DFT results

Pr-doped tetragonal (P42/nmc) HfO2 with Pr on 12.5% of cation sites and compensating vacancies on 3.12% of O sites, stress-free, one quasi-random Hf28Pr4O62 cell; r2SCAN+rVV10 (remark: the tetragonal cell is distorted, and is tetragonal only on average); volume/cation 33.94 Å3
wurtzite AlN with Ca on 8.33% of the cation sites and Hf on 8.33% of the cation sites, (0001) film at -2% biaxial strain, one quasi-random Al40Ca4Hf4N48 cell; r2SCAN+rVV10; volume/cation 21.85 Å3; axial ratio 1.632; average internal structural parameter u 0.3796; σ_in-plane, mean (+ tensile, − compressive) -8.1 GPa
vacancy-compensated Gd-doped Hf0.5Zr0.5O2 (monoclinic, P21/c) with 12.5% Gd on cation sites and 3.12% vacancies on O sites, clamped to the polar phase's (001) plane at +2% biaxial strain, in its own lowest orientation, one quasi-random Hf14Zr14Gd4O62 cell; r2SCAN+rVV10; volume/cation 35.61 Å3; σ_in-plane, mean (+ tensile, − compressive) 0.2 GPa
wurtzite-type Al0.67Sc0.33N with lanthanum substituted on 8.33% of the cation sites, (0001) film at -3% biaxial strain, one quasi-random Al28Sc16La4N48 cell, lowest unconstrained path found for polarization reversal in 48 formula units; r2SCAN+rVV10; transition-state cell volume normalized per cation site 24.29 Å3; transition-state c/a ratio 1.666; calculated E_gap (at the transition state) 2.75 eV
vacancy-compensated Er-doped Hf0.5Zr0.5O2 (monoclinic, P21/c) with 6.25% Er on cation sites and 1.56% vacancies on O sites, clamped to the polar phase's (001) plane at -2% biaxial strain, in its own lowest orientation, one quasi-random Hf15Zr15Er2O63 cell; r2SCAN+rVV10; volume/cation 34.02 Å3; σ_in-plane, mean (+ tensile, − compressive) -9.8 GPa
gadolinium and tantalum co-doped o-HfO2 (Pbcn), dopant contents 3.12% Gd and 3.12% Ta of cation sites, stress-free, one quasi-random Hf30GdTaO64 cell; r2SCAN+rVV10; volume/cation 36.55 Å3
tetragonal P42/nmc phase of ZrO2 with 12.5% Ce on cation sites, the dopants filling neighbouring cation planes one after another, planes normal to the polar phase's b axis, stress-free, Zr28Ce4O64 cell; r2SCAN+rVV10; volume/cation 34.42 Å3
antipolar orthorhombic Pbca HfO2, clamped to the polar phase's (001) plane at +1% biaxial strain, in its own lowest orientation; r2SCAN+rVV10; volume/cation 33.18 Å3; σ_in-plane, mean (+ tensile, − compressive) 3.8 GPa
polar orthorhombic (Pca21) ZrO2 with Ba on 3.12% of the cation sites and compensating vacancies on 1.56% of the O sites, (001) film at +1% biaxial strain, one quasi-random Zr31BaO63 cell, uniform polarization reversal through the tetragonal structure; r2SCAN+rVV10 (remark: the tetragonal structure is no minimum here, so the path may pass by others); transition-state cell volume normalized per cation site 34.87 Å3; calculated E_gap (at the transition state) 4.21 eV
charge-compensated wurtzite Al0.83Sc0.17N with 4.17% of the cation sites and 4.17% of the N sites vacant, stress-free, one quasi-random Al38Sc8N46 cell; r2SCAN+rVV10; volume/cation 21.98 Å3; axial ratio 1.546; average internal structural parameter u 0.4032
antipolar Pbca phase of Hf0.5Zr0.5O2 with 6.25% cation-site Y and 3.12% anion-site F substitution, stress-free, one quasi-random Hf15Zr15Y2O62F2 cell; r2SCAN+rVV10; volume/cation 33.65 Å3
wurtzite-type GaN with dysprosium substituted on 16.7% of the cation sites, stress-free, one quasi-random Ga40Dy8N48 cell, uniform polarization reversal through the layered hexagonal structure; r2SCAN+rVV10 (remark: 4f levels left out); transition-state cell volume normalized per cation site 24.07 Å3; transition-state c/a ratio 1.391; calculated E_gap (at the transition state) 1.54 eV
HfO2:Ba (Pca2₁, 3.12% cation-site substitution, 1.56% of O sites vacant for charge balance), (001) film at +3% biaxial strain, one quasi-random Hf31BaO63 cell, lowest unconstrained path found for polarization reversal in 32 formula units; r2SCAN+rVV10; transition-state cell volume normalized per cation site 34.83 Å3; calculated E_gap (at the transition state) 4.14 eV
polar orthorhombic (Pca21) ZrO2 with Mg on 3.12% of the cation sites and compensating vacancies on 1.56% of the O sites, (111) film at -2% biaxial strain, one quasi-random Zr31MgO63 cell; r2SCAN+rVV10; volume/cation 33.17 Å3; mean polar shift of the anions from ideal fluorite positions 0.287 Å; σ_in-plane, mean (+ tensile, − compressive) -7.5 GPa
wurtzite Al0.75Sc0.25N with Si on 6.25% of the cation sites and compensating vacancies on 2.08% of the cation sites, (0001) film at +2% biaxial strain, one quasi-random Al32Sc12Si3N48 cell; r2SCAN+rVV10; volume/cation 22.72 Å3; axial ratio 1.491; average internal structural parameter u 0.4022; σ_in-plane, mean (+ tensile, − compressive) 6.4 GPa
tetragonal (P42/nmc) ZrO2 with S on 3.12% of the anion sites, stress-free, Zr32O62S2 cell; r2SCAN+rVV10 (remark: the tetragonal cell is distorted, and is tetragonal only on average); volume/cation 34.70 Å3
polar orthorhombic (Pca21) ZrO2 with Mn on 6.25% of the cation sites and compensating vacancies on 3.12% of the O sites, stress-free, one quasi-random Zr30Mn2O62 cell; r2SCAN+rVV10; volume/cation 33.95 Å3; mean polar shift of the anions from ideal fluorite positions 0.266 Å; net spin magnetic moment of the simulation cell, parallel initial spins 10 Bohr magnetons
tetragonal (P42/nmc) ZrO2 with Ba on 3.12% of the cation sites and compensating vacancies on 1.56% of the O sites, stress-free, one quasi-random Zr31BaO63 cell; r2SCAN+rVV10; volume/cation 34.02 Å3
wurtzite-type AlN with scandium substituted on 12.5% of the cation sites, stress-free, one quasi-random Al42Sc6N48 cell, uniform polarization reversal through the layered hexagonal structure; r2SCAN+rVV10; transition-state cell volume normalized per cation site 20.50 Å3; transition-state c/a ratio 1.302; calculated E_gap (at the transition state) 2.98 eV
polar orthorhombic (Pca21) HfO2 with Ce on 6.25% of the cation sites, (001) film at -1% biaxial strain, one quasi-random Hf30Ce2O64 cell, uniform polarization reversal through the tetragonal structure; r2SCAN+rVV10; transition-state cell volume normalized per cation site 33.18 Å3; calculated E_gap (at the transition state) 2.67 eV
Ca+Hf co-substituted Al0.67Sc0.33N in the zinc blende structure (cation site fractions: Ca 2.08%, Hf 2.08%), stress-free, one quasi-random Al30Sc16HfCaN48 cell; r2SCAN+rVV10; volume/cation 23.71 Å3
Ti-doped antipolar orthorhombic Pbca ZrO2 with 6.25% of the cation sites occupied by Ti, clamped to the polar phase's (001) plane at +3% biaxial strain, in its own lowest orientation, one quasi-random Zr30Ti2O64 cell; r2SCAN+rVV10; volume/cation 34.38 Å3; σ_in-plane, mean (+ tensile, − compressive) 11.0 GPa
polar orthorhombic (Pca21) Hf0.5Zr0.5O2 with Ca on 3.12% of the cation sites, compensating vacancies on 1.56% of the O sites and uncompensated vacancies on 1.56% of the O sites, stress-free, one quasi-random Zr16Hf15CaO62 cell; r2SCAN+rVV10; volume/cation 33.58 Å3; mean polar shift of the anions from ideal fluorite positions 0.268 Å
vacancy-compensated La-doped ZrO2 (monoclinic, P21/c) with 12.5% La on cation sites and 3.12% vacancies on O sites, clamped to the polar phase's (001) plane at +2% biaxial strain, in its own lowest orientation, one quasi-random Zr28La4O62 cell; r2SCAN+rVV10; volume/cation 36.42 Å3; σ_in-plane, mean (+ tensile, − compressive) -0.3 GPa
HfO2 (Pbcn, SG 60) with zirconium at 50% of cation sites, stress-free, one quasi-random Hf16Zr16O64 cell; r2SCAN+rVV10; volume/cation 36.69 Å3
zinc blende GaN with Sc on 25% of the cation sites, stress-free, one quasi-random Ga36Sc12N48 cell; r2SCAN+rVV10; volume/cation 24.07 Å3
O-deficient orthorhombic Pca2_1 HfO2 with uncompensated vacancies on 1.56% of the O sites, (001) film at -2% biaxial strain, Hf32O63 cell; r2SCAN+rVV10; volume/cation 32.15 Å3; mean polar shift of the anions from ideal fluorite positions 0.306 Å; σ_in-plane, mean (+ tensile, − compressive) -10.5 GPa
polar o-Hf0.5Zr0.5O2 co-doped on the cation sublattice with La (6.25%) and Ta (6.25%), stress-free, one quasi-random Hf14Zr14La2Ta2O64 cell, lowest unconstrained path found for polarization reversal in 32 formula units; r2SCAN+rVV10; transition-state cell volume normalized per cation site 34.25 Å3; calculated E_gap (at the transition state) 4.25 eV
ZrO2:Ca (Pca2₁, 3.12% cation-site substitution, 1.56% of O sites vacant for charge balance), (001) film at -3% biaxial strain, one quasi-random Zr31CaO63 cell; r2SCAN+rVV10; volume/cation 32.74 Å3; mean polar shift of the anions from ideal fluorite positions 0.299 Å; σ_in-plane, mean (+ tensile, − compressive) -14.5 GPa
nonpolar orthorhombic Pbcn polymorph of HfO2 in which Al occupies 3.12% and Sc occupies 3.12% of the metal sites while vacancies on 1.56% of the O sites maintain electroneutrality, stress-free, one quasi-random Hf30AlScO63 cell; r2SCAN+rVV10; volume/cation 36.15 Å3
Nb/N co-substituted polar orthorhombic ZrO2, Nb at 3.12% of the cation sublattice and N at 1.56% of the anion sublattice, stress-free, one quasi-random Zr31NbO63N cell, uniform polarization reversal with oxygen crossing the cation planes, through Pbcm; r2SCAN+rVV10; transition-state cell volume normalized per cation site 33.02 Å3; calculated E_gap (at the transition state) 3.69 eV
zinc blende GaN with La on 16.7% of the cation sites, stress-free, one quasi-random Ga40La8N48 cell; r2SCAN+rVV10; volume/cation 25.29 Å3